DFT results

- the gas-phase dissociative electron attachment e⁻ + GaCl(OMe) → GaCl + OCH3⁻: ωB97M-V//ωB97X-D3(BJ) (remark: not checked against measurements) thermodynamic threshold (T = 0 K) -0.12 eV
- amorphous Al2O3 with 7.2 OH per nm², MoCl5 adsorbed on a full inhibitor layer of 1-octanethiol (bound by OctSH + OH* → C8H17S* + H2O; 4.5 per nm²), less one molecule per cell,, 1.11 nm² cell: transition-state theory on rev-vdW-DF2//r2SCAN+rVV10 (remark: not checked against measurements; one patch of a glass that a learned potential made; the slab has a lower form; with estimated vibrations) Arrhenius E<sub>des</sub> for intact molecular desorption at 400 °C 1.02 eV, 250 °C rate constant for desorption as the intact molecule, as log10(k/s⁻¹) 9.6, 400 °C rate constant for desorption as the intact molecule, as log10(k/s⁻¹) 11.8, 550 °C rate constant for desorption as the intact molecule, as log10(k/s⁻¹) 13.2